Calculated properties

Task: estimate the DFT-LDA result for a (110)-oriented surface of sodium lithium gallium arsenide (Na₂LiGaAs₂) (space group Cmce) (4.6 Å film).
Answer: electron affinity (EA) 3.05 eV

Task: estimate the MEAM (force field) result for Fe4Co6Mn5Ni (space group Fmmm).
Answer: B_0 184 GPa